First-principles data

Compound & Symmetry & System & Theory & Length of lattice vector a [Å] & c lattice constant [Å] & Theoretical density [g cm⁻³] & Average nearest-neighbor distance ⟨d_NN⟩ [Å] & Minimum distance from Ni to its nearest neighbors [Å] & Longest Ni–neighbour distance in the first coordination sphere [Å] \\
\hline
NiAgIn intermetallic & P3m1 & +1% [1-100] uniaxial strain & PBEsol & 4.454 & 5.524 & 9.947 & 2.673 & 2.660 & 3.292 \\